The (001) surface of zabuyelite (Li2CO3) (C2/c) (5.8 Å film) was studied in GGA-PBEsol (remark: doubtful: it includes the strain energy of another functional's geometry), where its surface energy equals 0.30 J/m². Within GGA-PBE, the TiSiC2 (11-20) surface (P63mc) (film thickness 4.8 Å) is found to have a surface energy of 1.95 J/m². the WGe (001) surface (P213) (film thickness 5.0 Å) was studied in GGA-PBEsol (remark: doubtful: it includes the strain energy of another functional's geometry), where its surface energy equals 1.73 J/m². the CoAl7 (110) surface (P2/m) (film thickness 4.8 Å) was studied in MEAM (force field), where its surface energy equals 0.64 J/m². Within MACE-MPA-0 (machine-learned potential), the (110) surface of orthorhombic tridymite (SiO2) (C2221) (film thickness 4.4 Å) is found to have a surface energy of 0.57 J/m². Experiment gives SiO2 (phase not stated) a mean surface energy of 0.287 J/m². the IrCoGeSi (001) surface (P21) (film thickness 9.6 Å) was studied in GGA-PBE, where its surface energy equals 1.40 J/m². Within GGA-PBEsol, the FeNiB2 (010) surface (Pmn21) (film thickness 15.3 Å) (remark: doubtful) is found to have a surface energy of 2.84 J/m². the Ga3PAs2 (100) surface (Imm2) (film thickness 6.0 Å) was studied in PBE+D3 (remark: doubtful: it includes the strain energy of another functional's geometry), where its surface energy equals 0.85 J/m². Within GGA-PBEsol, the GeSiO4 (110) surface (I41md) (film thickness 4.3 Å) is found to have a surface energy of 1.09 J/m². Within GGA-PBEsol, the Ru3Ni (110) surface (Pmmm) (film thickness 4.3 Å) is found to have a surface energy of 2.46 J/m². The (110) surface of GdC2 (I4/mmm) (5.2 Å film) was studied in r2SCAN+rVV10 (remark: not the ground state; doubtful: it includes the strain energy of another functional's geometry), where its surface energy equals 0.94 J/m². the AlBN2 (11-20) surface (R3m) (film thickness 7.1 Å) was studied in GGA-PBEsol, where its surface energy equals 1.45 J/m². the FePtNi2 (110) surface (Pmmm) (film thickness 8.4 Å) was studied in r²SCAN (remark: doubtful: it includes the strain energy of another functional's geometry), where its surface energy equals 1.87 J/m². Within GGA-PBE, the ZrTiSi2 (010) surface (P21/m) (film thickness 7.4 Å) is found to have a surface energy of 1.81 J/m². the C38-type MnAlGe (100) surface (film thickness 9.6 Å) was studied in GGA-PBEsol, where its surface energy equals 1.66 J/m². the WMoSi4 (100) surface (C2/m) (film thickness 15.7 Å) was studied in MACE-MPA-0 (machine-learned potential), where its surface energy equals 2.22 J/m². Within GGA-PBEsol, the (110) surface of L10 NiFe (P4/mmm) (5.3 Å film) is found to have a surface energy of 2.74 J/m². Within r²SCAN, the B2 VFe (110) surface (film thickness 6.0 Å) (remark: doubtful: it includes the strain energy of another functional's geometry) is found to have a surface energy of 2.50 J/m². the Cu2GeTe3 (100) surface (Imm2) (film thickness 8.5 Å) was studied in SevenNet-0 (machine-learned potential), where its surface energy equals 0.24 J/m². Within revPBE, the corundum-type Ga2O3 (0001) surface (film thickness 4.5 Å) (remark: doubtful: it includes the strain energy of another functional's geometry) is found to have a surface energy of 1.19 J/m². Within GGA-PBE, the (100) surface of Ni2CuSn (Ama2) (8.5 Å film) (remark: doubtful: it includes the strain energy of another functional's geometry) is found to have a surface energy of 1.00 J/m². Within LDA, the tetragonal GeO2 (001) surface (film thickness 5.8 Å) is found to have a surface energy of 1.59 J/m². the SiGe2N4 (010) surface (P21/m) (film thickness 4.5 Å) was studied in WC (remark: doubtful: it includes the strain energy of another functional's geometry), where its surface energy equals 2.42 J/m². Within PBE+D3(BJ), the AgCuIn2S4 (100) surface (I-4) (film thickness 11.2 Å) (remark: doubtful: it includes the strain energy of another functional's geometry) is found to have a surface energy of 1.05 J/m². the Mg3P2 (0001) surface (P-3m1) (film thickness 13.0 Å) was studied in LAK (remark: doubtful: it includes the strain energy of another functional's geometry), where its surface energy equals 0.71 J/m². Within PBEsol+D3(BJ), the Li3Mg2 (010) surface (C2/m) (film thickness 9.6 Å) (remark: doubtful: it includes the strain energy of another functional's geometry) is found to have a surface energy of 0.81 J/m². the NiCu3 (110) surface (Pmmm) (film thickness 6.1 Å) was studied in GGA-PBEsol, where its surface energy equals 1.77 J/m². the Ag3O4 (010) surface (P21/c) (film thickness 13.8 Å) was studied in MACE-MPA-0 (machine-learned potential), where its surface energy equals 0.74 J/m². Within GGA-PBE, the LaB12 (001) surface (Fm-3m) (film thickness 7.6 Å) is found to have a surface energy of 3.28 J/m². the Ba2AgSb (110) surface (Fm-3m) (film thickness 11.6 Å) was studied in PW91 (remark: doubtful: it includes the strain energy of another functional's geometry), where its surface energy equals 0.41 J/m². Within RPBE, the CuTe2I (110) surface (P21/c) (film thickness 8.0 Å) (remark: doubtful: it includes the strain energy of another functional's geometry) is found to have a surface energy of 0.08 J/m². The (100) surface of MgHgZnTe3 (Imm2) (4.5 Å film) was studied in GGA-PBEsol, where its surface energy equals 0.24 J/m².